Simulation summary

* a-InGaZnO4 (cooling rate 270 K/ps), In atom (bonded to 5 O; 2.57 Å from the defect) at an O vacancy (charge +2; the missing O was bonded to 2 In and 1 Zn; nearest metals Zn at 2.0 Å, In at 2.5 Å, In at 2.6 Å, Zn at 2.8 Å and Zn at 3.0 Å): HSE06 on r2SCAN geometries (remark: such values missed their lab check, which had only other elements; a learned potential made the glass; includes a lasting rearrangement of the glass) quadrupole coupling C_Q of ¹¹⁵In -372 MHz
* LaSn (Cmcm), axes c < a < b: r2SCAN + Boltzmann transport with electron-phonon scattering (remark: this method missed its lab check on Hall coefficients for a constant mean free path; so anisotropic that a polycrystal's value can lie far from the mean) ordinary weak-field Hall coefficient at 295 K (negative if electron-like) (field along a) 2.76 ×10⁻¹⁰ m³/C, ordinary weak-field Hall coefficient at 295 K (negative if electron-like) (field along b) 9.37 ×10⁻¹⁰ m³/C, ordinary weak-field Hall coefficient at 295 K (negative if electron-like) (field along c) 6.28 ×10⁻¹⁰ m³/C, ordinary weak-field Hall coefficient at 295 K (negative if electron-like) (averaged over directions) 6.14 ×10⁻¹⁰ m³/C, phonon-limited Hall mobility at 295 K (from the means over directions) 9.6 cm²/(V s)
* the reaction CHCHC(C)O* + O* → CCHC(C)O* + OH* on Ru(10-15): rev-vdW-DF2 (remark: this method missed its lab check) activation barrier from the separately adsorbed reactants 1.29 eV
* gas-phase electron-impact dissociative ionization CFI3 + e⁻ → I⁺ + CFI2 + 2e⁻: PBE0-D3(BJ)//ωB97X-D3(BJ) thermochemical threshold energy at 0 K 12.10 eV
* H interstitial near the amorphous HfO2/amorphous InGa3Zn2O8 interface, host a-InGa3Zn2O8, depth from interface 2: 0.6 Å, bonded neighbors: 1 O at q = +1, 1 Ga and 1 Hf at q = -1: HISS (remark: one site in one model; shallow levels aren't counted) stable charge across the gap of amorphous InGa3Zn2O8 1 e
* single Au atom on free-standing ML 1H-WS2 with one empty S column: HSE06+rVV10 on r2SCAN+rVV10 geometries (remark: not checked against measurements) barrier to pass through the sheet from where it lands 3.95 eV
* *SiH2I → *SiHI + *H on Mo5Si3(110) (Si-terminated): r2SCAN+rVV10//rev-vdW-DF2 (remark: the same calculation in rev-vdW-DF2 missed its lab check) activation barrier from the adsorbed reactant 0.76 eV
* diamond-cubic Ge (Fd-3m), Rh on Ge's site, net spin 0 μB at charge +1 and 1 μB at charge 0: DD-r2SCAN (remark: such values missed their lab check) relaxation energy (charge +1, from the geometry of charge 0) 0.11 eV, Huang Rhys factor (charge +1, from the geometry of charge 0) 10, effective phonon energy (charge +1, along the +1/0 configuration coordinate) 11 meV, relaxation energy (charge 0, from the geometry of charge +1) 0.02 eV, Huang Rhys factor (charge 0, from the geometry of charge +1) 2.1, effective phonon energy (charge 0, along the +1/0 configuration coordinate) 11 meV
* Pca2_1 ZrO2:Sn with 6.25% Sn on the cation sublattice and 3.12% uncompensated O vacancies on the O sublattice, fully relaxed Zr30Sn2O62 supercell, one special quasi-random structure: r2SCAN+rVV10 (remark: not checked against measurements) mean static permittivity (at fixed strain) 26.0, mean optical permittivity 5.23, static permittivity along the long axis a (at fixed strain) 22.2, static permittivity along b (at fixed strain) 27.4, static permittivity along the polar axis c (at fixed strain) 28.5
* polar orthorhombic zirconium dioxide, In replacing Zr: HSE06 hybrid DFT distance from the In atom to its nearest neighbour, O (charge +1) 2.03 Å, displacement of the In atom from the lattice site (charge +1) 0.29 Å, distance from the In atom to its nearest neighbour, O (charge -1) 2.10 Å, displacement of the In atom from the lattice site (charge -1) 0.05 Å
* gas-phase reaction Rh(MeCp)(chd) → Rh(chd) + MeCp, chd: 1,3-cyclohexadiene: a collision-limit estimate on ωB97M-V//PBE0-D3(BJ) with Lindemann falloff (remark: not checked against measurements; unsure, as CCSD(T) disagrees; a structure keeps a stray imaginary mode) log10 of an upper bound on the rate constant in s⁻¹ (300 °C, in 100 Pa of N2) -17.8
* the gas-phase reaction SiH3(NSi2H6) → SiH2 + disilazane, NSi2H6: disilylamido: transition-state theory on PBE0-D3(BJ) (remark: not checked against measurements; the saddle lies below the separated products) log10 of the high-pressure rate constant in s⁻¹ (200 °C) -17.8, log10 of the high-pressure rate constant in s⁻¹ (300 °C) -12.3, log10 of the high-pressure rate constant in s⁻¹ (400 °C) -8.4
* monoclinic HfO2 (P21/c), In on Hf's site next to a vacancy of O, charge -2, spin 1/2, on the O site with 3 Hf at a mean 2.08 Å, about C1 symmetry, nucleus: O with 4 Hf at 2.13 to 2.26 Å, 2.2 Å from the atom with the most spin: HSE06 hybrid DFT isotropic ¹⁷O hyperfine coupling a -2.20 MHz, axial ¹⁷O hyperfine coupling b (A∥ = a + 2b) -6.13 MHz, quadrupole coupling eQVzz/h of ¹⁷O -0.29 MHz, field-gradient asymmetry η 0.63, net spin on the atom (in its Voronoi cell) 0.076 electrons, net p spin on the atom (in its PAW sphere) 0.018 electrons
* wurtzite GaN doped with Ge (12.5% of cation sites), charge-compensated by cation vacancies (4.17% of cation sites), fully relaxed Ga40Ge6N48 supercell, one special quasi-random structure: r2SCAN+rVV10 (remark: not checked against measurements) static permittivity perpendicular to c (at fixed strain) 9.77, static permittivity along c (at fixed strain) 10.78
* an isolated pair of neutral Rb and Mo atoms, lowest electronic state found, head-on collision, by centre-of-mass energy: scalar-relativistic LDA (remark: not checked against measurements) distance of closest approach (at 1000 eV) 0.645 Å, distance of closest approach (at 3000 eV) 0.4626 Å
* glassy HfSiO4, one H2 molecule: transition-state theory on r2SCAN+rVV10 (remark: not checked against measurements; a learned potential made the glass; uncertain by an order of magnitude or more; a real film may be far more permeable; in some cells the top is approximate, as no saddle converged) log10 of the permeability in mol/(m s Pa) (dilute gas, 25 °C, median over 5 cells) -24.4, log10 of the permeability in mol/(m s Pa) (dilute gas, 200 °C, median over 5 cells) -20.3, log10 of the permeability in mol/(m s Pa) (dilute gas, 400 °C, median over 5 cells) -18.2, log10 of the permeability in mol/(m s Pa) (dilute gas, 900 °C, median over 5 cells) -16.1